DFT results

| Crystal | System | Method | Remark | E_removal (easiest site found, any ligands from the surface) [eV] |
|---|---|---|---|---|
| initially bare rutile SnO2(110), after replacing 2.3 O per nm² by 2 F each | removal of one surface atom as SnF4(g), 1.29 nm² cell | rev-vdW-DF2//r2SCAN+rVV10 | not checked against measurements; an upper bound; sensitive to the slab's thickness | 5.64 |
| initially bare cubic TaN(100) after substitution of 2.6 N per nm², each by 3 F | removal of one surface atom as NF3(g), simulation cell with a 0.77 nm² cross-section parallel to the surface | r2SCAN+rVV10 | not checked against measurements; an upper bound; r2SCAN+rVV10's magnetism here may be an artefact; the starting surface has a lower form | 14.47 |